Simulation summary

amorphous In-Ga-Zn-O (In:Ga:Zn = 1:2:1), O atom (bonded to 1 In, 1 Ga and 1 Zn; 2.71 Å from the defect) at interstitial H (charge -1; as H on metal; nearest metals Ga at 1.6 Å, Zn at 2.1 Å, In at 2.8 Å, Zn at 3.0 Å and Zn at 3.2 Å); LAK on r2SCAN geometries (remark: such values missed their lab check; a learned potential made the glass; usually not the lowest form at this charge); quadrupole coupling C_Q of ¹⁷O: 4.69 MHz
indium zinc oxide (amorphous, 5 In per 1 Zn), O atom (bonded to 2 In and 2 Zn; 3.12 Å from the defect) at an O vacancy holding one H (charge -1; as H on metal; the missing O was bonded to 4 In; nearest metals In at 1.9 Å, In at 2.0 Å, In at 2.3 Å, In at 2.9 Å and Zn at 3.7 Å); r²SCAN (remark: such values missed their lab check; a learned potential made the glass; it may ionize in a larger cell; metals trap two of the electrons, and in HSE06 such forms are almost never as stable as charge +1); quadrupole coupling C_Q of ¹⁷O: 2.06 MHz; field-gradient asymmetry η: 0.26
Ga2O3 with an amorphous structure, O atom (bonded to 3 Ga; 3.39 Å from the defect) at interstitial H (charge -1; as a hydroxyl; nearest metals Ga at 2.4 Å, Ga at 2.5 Å, Ga at 2.8 Å, Ga at 3.0 Å and Ga at 3.0 Å); HSE06 on r2SCAN geometries (remark: such values missed their lab check; a learned potential made the glass; metals trap two of the electrons; includes a lasting rearrangement of the glass); quadrupole coupling C_Q of ¹⁷O: 5.06 MHz
indium gallium oxide (amorphous, 1 In per 5 Ga), O atom (bonded to 2 In and 1 Ga; 3.61 Å from the defect) at interstitial H (charge +1; as a hydroxyl; nearest metals Ga at 2.3 Å, Ga at 2.5 Å, Ga at 2.6 Å, Ga at 3.0 Å and Ga at 3.2 Å); r²SCAN (remark: such values missed their lab check; a learned potential made the glass; the sign means little, as η is near 1); quadrupole coupling C_Q of ¹⁷O: 4.99 MHz; field-gradient asymmetry η: 0.98
amorphous In-Ga-Zn-O (In:Ga:Zn = 1:4:1), O atom (bonded to 1 In, 1 Ga and 1 Zn; 3.92 Å from the defect) at an O vacancy (charge 0; the missing O was bonded to 1 In, 1 Ga and 1 Zn; nearest metals In at 2.3 Å, Zn at 2.3 Å, Ga at 2.6 Å, Ga at 2.6 Å and Zn at 3.2 Å); HSE06 on r2SCAN geometries (remark: such values missed their lab check; a learned potential made the glass; it may ionize in a larger cell; includes a lasting rearrangement of the glass); quadrupole coupling C_Q of ¹⁷O: -5.13 MHz
amorphous Ga-Zn oxide (Ga:Zn = 1:1), O atom (bonded to 2 Ga and 1 Zn at 1.83 to 1.94 Å), defect-free, quenched sample 4; LAK on r2SCAN geometries (remark: such values missed their lab check; a learned potential made the glass); quadrupole coupling C_Q of ¹⁷O: 4.51 MHz
amorphous In-Ga-Zn-O (In:Ga:Zn = 2:3:1), O atom (bonded to 2 Ga and 1 Zn; 2.99 Å from the defect) at an O vacancy holding one H (charge +1; as H on metal; the missing O was bonded to 3 In; nearest metals In at 2.0 Å, In at 2.1 Å, In at 2.4 Å, Ga at 3.1 Å and Zn at 3.3 Å); LAK on r2SCAN geometries (remark: such values missed their lab check; a learned potential made the glass); quadrupole coupling C_Q of ¹⁷O: 5.59 MHz
indium gallium oxide (amorphous, 2 In per 1 Ga), O atom (bonded to 3 In and 1 Ga; to 2 In and 1 Ga without the defect; 3.56 Å from the defect) at interstitial H (charge -1; as a hydroxyl; nearest metals Ga at 2.5 Å, In at 2.7 Å, In at 2.8 Å, In at 3.0 Å and In at 3.1 Å); r²SCAN (remark: such values missed their lab check; a learned potential made the glass; it may ionize in a larger cell; metals trap two of the electrons, and in HSE06 such forms are almost never as stable as charge +1; includes a lasting rearrangement of the glass); quadrupole coupling C_Q of ¹⁷O: 3.05 MHz; field-gradient asymmetry η: 0.72